Simulation summary

When one impact of a neutral 5 eV F atom on clean (-111) surface of monoclinic HfO2 (incident along the normal, on a line that passes 0.80 Å from O 1.2 Å below the top and 1.59 Å from Hf 1.2 Å below the top, slab at 0 K, at the moment of the greatest force on the projectile) is calculated with RPBE on r2SCAN geometries (remark: not checked against measurements; one trajectory, not a mean), the potential energy (relative to the slab at rest and the projectile far away) is 2.66 eV. We ran PBEsol on r2SCAN geometries on one impact of a neutral 15 eV Ar atom on F-passivated 2×1 Si(100) surface with each dimer atom capped by a single F (incident along the normal, aimed at a point 0.1 Å from the highest Si atom, on a line that passes 0.59 Å from F 1.5 Å above the top and 0.10 Å from Si at the top, slab at 0 K, at the moment of the greatest force on the projectile) (remark: not checked against measurements; one trajectory, not a mean) and found that its potential energy (relative to the slab at rest and the projectile far away) is 4.92 eV. When one impact of a neutral 4 eV Xe atom on clean (111) surface of platinum (at peak projectile force in an impact at 45° to the surface normal on a slab at 0 K, incoming line at perpendicular distances of 0.70 and 1.57 Å from two uppermost Pt atoms) is calculated with PBEsol on r2SCAN geometries (remark: not checked against measurements; one trajectory, not a mean), the potential energy (relative to the slab at rest and the projectile far away) is 1.31 eV. When one impact of a neutral 5 eV Ar atom on (0001) facet of a graphite crystal (at peak projectile force in an impact at 60° to the surface normal on a slab at 0 K, incoming line at perpendicular distances of 1.62 and 0.99 Å from two uppermost C atoms) is calculated with r2SCAN+rVV10 on r2SCAN geometries (remark: not checked against measurements; one trajectory, not a mean), the potential energy (relative to the slab at rest and the projectile far away) is 0.86 eV. When one impact of a neutral 25 eV He atom on bare W(100) (incident along the normal, on a line that passes 1.27 Å from W at the top and 1.01 Å from W 1.5 Å below the top, slab at 0 K, at the moment of the greatest force on the projectile) is calculated with PBEsol on r2SCAN geometries (remark: not checked against measurements; one trajectory, not a mean), the potential energy (relative to the slab at rest and the projectile far away) is 23.27 eV. We ran RPBE on r2SCAN geometries on one impact of a neutral 25 eV O atom on clean (111) surface of copper (incident perpendicular to a 0 K slab, targeted 0.1 Å from the uppermost Cu atom, undeflected path passing 0.10 Å from a top Cu atom and 1.36 Å from one 2.1 Å below the top, at the instant of peak force on the projectile) (remark: not checked against measurements; one trajectory, not a mean) and found that its potential energy (relative to the slab at rest and the projectile far away) is 20.43 eV. We ran PBEsol on r2SCAN geometries on one impact of a neutral 15 eV Ar atom on amorphous SiO2 slab bearing 1.4 free OH groups per square nanometer (incident along the normal, aimed at a point 0.1 Å from the middle of the widest gap between the top atoms, on a line that passes 0.78 Å from O 3.4 Å below the top and 1.48 Å from Si 3.7 Å below the top, slab at 0 K, at the moment of the greatest force on the projectile) (remark: not checked against measurements; one trajectory, not a mean; a learned potential made the glass) and found that its potential energy (relative to the slab at rest and the projectile far away) is 4.97 eV. We ran PBEsol on r2SCAN geometries on one impact of a neutral 25 eV Ar atom on MoS2 (monolayer) (incident along the normal, on a line that passes 1.44 Å from S at the top and 1.89 Å from S at the top, slab at 0 K, at the moment of the greatest force on the projectile) (remark: not checked against measurements; one trajectory, not a mean) and found that its potential energy (relative to the slab at rest and the projectile far away) is 9.29 eV. When one impact of a neutral 5 eV H atom on clean (110) surface of molybdenum (incident along the normal, on a line that passes 0.87 Å from Mo at the top and 0.84 Å from Mo 2.1 Å below the top, slab at 0 K, at the moment of the greatest force on the projectile) is calculated with PBEsol on r2SCAN geometries (remark: not checked against measurements; one trajectory, not a mean; leaves out the loss to the electrons, which may be larger), the potential energy (relative to the slab at rest and the projectile far away) is 1.00 eV.